compound  case  method  remark  S 2p3/2 BE shift from S with 2 bonded H neighbors in H2S vapor (WF of the adsorbate-free surface added) [eV]  initial-state (IS) shift of the S 2p3/2 core-electron binding energy from that of S attached to 2 H in gaseous H2S, corrected by adding the adsorbate-free surface's work function [eV]  S 2p3/2 binding-energy shift due to final-state effects, relative to sulfur bonded to 2 hydrogen atoms in gaseous H2S, after adding the work function of the surface without adsorbates [eV]
clean (0001) surface of ruthenium  S atom (bonded to 2 H, and to 2 Ru of the surface) of intact adsorbed H2S, surface coverage 0.99 nm⁻²  r2SCAN ΔSCF on r2SCAN+rVV10 geometries  not checked against measurements; at best metastable, as a reacted form is lower  -0.92  2.99  -3.91